Calculated properties

With r²SCAN-D4//ωB97X-D3(BJ), we obtain for the electron-induced loss of a singly charged chlorine cation from gas-phase TiF3Cl leaving neutral TiF3 and 2 free electrons (remark: not checked against measurements) a thermochemical threshold energy at 0 K of 17.41 eV.

With scalar-relativistic r²SCAN, we obtain for an isolated neutral Na–Tc atom pair (lowest-lying state found, taken as positive with the positive pole at Tc) a dipole moment (1.1 Å apart) of -1.73 D, a dipole moment (1.2 Å apart) of -1.73 D, a dipole moment (1.3 Å apart) of -1.96 D, a dipole moment (1.4 Å apart) of -1.83 D, a dipole moment (1.5 Å apart) of -1.72 D and a dipole moment (1.6 Å apart) of -1.69 D.

Calculations on gaseous Mo(C2H4)(CO)3 (name: tricarbonyl(ethylene)molybdenum) with ωB97X-D3(BJ) yield a shortest Mo-C distance (center to ligand) of 1.912 Å, a longest Mo-C distance (center to ligand) of 2.359 Å, a smallest C-Mo-C angle of 87 degrees, a largest C-Mo-C angle of 89 degrees, a smallest C-Mo-C2H4 angle of 93 degrees and a largest C-Mo-C2H4 angle of 173 degrees.

Calculations on an O atom (bonded to 3 In and 1 Ga at 1.89 to 2.50 Å) in InGaZnO4 with an amorphous structure (quenched structure 7, no defects) with HSE06 on r²SCAN geometries (remark: such values missed their lab check; a learned potential made the glass) yield a quadrupole coupling C_Q of ¹⁷O of -4.18 MHz.